Simulation summary

reaction MoOCl4(g) + 1/2 (CH3)3CNH2(g) → Mo(s) + 1/2 CH3CN(g) + CO(g) + 4 HCl(g) by ωB97M(2) with measured sublimation enthalpies (remark: the same calculation in ωB97M-V missed its lab check) → reaction enthalpy at 298 K 2.03 eV